DFT results

cubic BaSrScTiO6 in F-43m by r²SCAN -> bulk modulus 155 GPa
tetragonal BeCu2Br4 in I-42m, (100) face, film thickness 8.4 Å by LDA -> electron affinity 3.7 eV
orthorhombic BeHg3Te4 in Amm2, Te-site I (next to 1 Be and 3 Hg), substituted fraction x = 1/16 by r²SCAN -> lattice constant a 4.461 Å, lattice constant b 9.096 Å, lattice constant c 12.86 Å, mean distance from the doped site to its 4 nearest neighbours 3.158 Å, change in volume per atom 2.025 %
cubic CaRhP in P213 by r²SCAN -> energy of formation -1.2 eV per atom
AuIn2 in Fm-3m, Mg substituting for In, 1 in 16 by r²SCAN -> lattice constant a 6.546 Å, mean distance from the doped site to its 4 nearest neighbours 2.801 Å, change in volume per atom -1.234 %
rhombohedral Y2Pd6B in R-3m, (10-11) face, film thickness 9.7 Å by r2SCAN+SOC -> work function 4.4 eV
orthorhombic Ta2Fe7NiRh2 in Cmm2, dopants on nearby sites by r²SCAN -> density of states within about 0.4 eV of the Fermi level 0.807 states/eV per atom, spin polarisation near the Fermi level -44.47 %, net spin moment of the cell 35.48 μB, largest spin moment on one atom 2.743 μB
rhombohedral LaY3O6 in R3, La-site Lu, substituted fraction x = 1/4 by HSE (remark: doubtful: it includes the strain energy of another functional's geometry) -> substitution energy -0.2 eV
SrNiGe3 in I4mm, (100) surface, 6.5 Å film by r2SCAN+rVV10 (remark: doubtful) -> density of states within about 0.2 eV of the Fermi level 0.447 states/eV per atom
orthorhombic Ga5AlP6 in Pmm2, P-site Se (site 1 of 4), substituted fraction x = 1/12 by WC -> substitution energy 0.6 eV
SnSTe in I41md, neutral S vacancy, 24-atom cell by r²SCAN (remark: doubtful: the cells may differ in a second way, such as a distortion that only some of them made, so their differences needn't come from the stated change) -> density of states within about 0.4 eV of the Fermi level 0.206 states/eV per atom
monoclinic Ti2ZrMoSeS7 in Cm by rVV10 -> energy of formation -1.2 eV per atom
La2CuSi2 in C2/m, (010) surface, 8.4 Å film by GGA-PBEsol -> surface energy 1.4 J/m²
trigonal Mo2CrRuN4 in P3m1, (11-20) face, film thickness 4.2 Å by HSE -> density of states within about 0.2 eV of the Fermi level 0.243 states/eV per atom
monoclinic manganese carbonate in P2/c by MGGAC (remark: not the ground state) -> largest spin moment on one atom 4.614 μB [expt.: MnCO3 (calcite, R-3c): ordered moment 5 μB (for Mn)]
tetragonal Hf3Ni2Zn in P4/mmm by r²SCAN -> lattice constant a 3.182 Å, lattice constant c 9.681 Å, density 12.17 g/cm³, mean distance to the nearest neighbour 2.742 Å, mean distance from Hf to its 14 nearest neighbours 2.953 Å
tetragonal Ti4CoBi2 in I4/mcm, (101) face, film thickness 6.5 Å by LDA -> work function 3.9 eV
rhombohedral Cu3TaSSe3 in R3m by HSE -> calculated band gap 2.5 eV
La8Zn in I4/mmm, (110) surface, 22.6 Å film by GGA-PBEsol -> work function 3.0 eV
perovskite LuGaO3 in Pnma, (100) face, film thickness 8.3 Å by r2SCAN+D4 -> electron affinity 3.4 eV
tetragonal Ag4CuIn in P4/mmm, (110) face, film thickness 6.3 Å by r²SCAN -> calculated band gap 0.0 eV
monoclinic InMnF3 in C2/m by GGA-PBEsol (remark: not the ground state; doubtful: it relaxed to a cell whose proportions differ from the given one's by over 8%) -> hole mass (harmonic mean over directions) 1.857 m_e, largest spin moment on one atom 4.265 μB
orthorhombic Na2FeBr4 in Cmmm by r2SCAN+rVV10 -> largest spin moment on one atom 3.642 μB
trigonal TaWC in P-3m1, neutral Ta vacancy defect (site 1 of 2), cell size N_atoms = 48 by GGA-PBEsol -> density of states within about 0.4 eV of the Fermi level 0.413 states/eV per atom
orthorhombic Fe2Pd3Ni7 in Cmmm by GGA-PBEsol -> density of states within about 0.4 eV of the Fermi level 1.087 states/eV per atom, spin polarisation near the Fermi level -60.95 %, highest zone-centre vibration of the computed cell 289.8 cm⁻¹, largest spin moment on one atom 3.016 μB, energy of mixing from Fe5Ni7 and Pd5Ni7 in the Cmmm structure -37.17 meV/atom
trigonal Nb2WAlC2 in P3m1, neutral Nb vacancy defect (site 4 of 4), cell size N_atoms = 48 by r²SCAN -> mean outward shift of the defect site's first shell of neighbours 0.009 Å, largest shift of a host atom 0.085 Å
tetragonal SrCa2Al in P4mm by GGA-PBEsol -> calculated band gap 0.0 eV
Ta2CN in P-6m2 by r²SCAN -> lattice constant a 2.994 Å, lattice constant c 5.744 Å
monoclinic Hf2PtSe4Te2 in Cm, atomically thin sheet, 1L nanosheet by rVV10 -> cleavage energy 0.4 J/m²
orthorhombic Mn6Co5Ni in Immm, neutral Mn vacancy defect (next to 7 Co and 1 Ni), 24-atom host supercell, chemical potentials taken from the elemental phases by GGA-PBEsol -> defect formation energy 2.3 eV
monoclinic ordered CuI2Br0.5Cl0.5 in Pm by GGA-PBEsol -> hole mass (harmonic mean over directions) 1.434 m_e, shear modulus (Hill average) 9.57 GPa, Young's modulus (Hill average) 24.38 GPa, highest zone-centre vibration of the computed cell 204.8 cm⁻¹, energy of mixing from CuI2Br and CuI2Cl in the P21/m structure 2.046 meV/atom, Poisson's ratio (Hill average) 0.274
FrSrF3 in Pm-3m, neutral Sr vacancy, 35-atom cell by r²SCAN -> mean outward shift of the defect site's first shell of neighbours 0.131 Å, largest shift of a host atom 0.460 Å